Compound; Space group; Method; Electron effective mass m* [m₀]
orthorhombic MnGeO₃; Pmma, no. 51; r2SCAN+U; 0.35
orthorhombic TaCa₅N₄F₂; Amm2, no. 38; r2SCAN; 1.10
monoclinic CrK₂RbF₈; P2/m, no. 10; r2SCAN+U; 17.00
monoclinic KCu₂S₂O₁₀H₂; C2/m, no. 12; r2SCAN; 4.70
CaY3Ti4O12; P1; r2SCAN+U; 5.40
CrON; C2/m; r2SCAN; 3.00
Fe2CrSi; Fm-3m; r2SCAN; 2.80
rhombohedral PdMnF₆; R-3, no. 148; r2SCAN+U; 7.20
triclinic MoIrSe₄; P1, no. 1; r2SCAN+rVV10; 2.60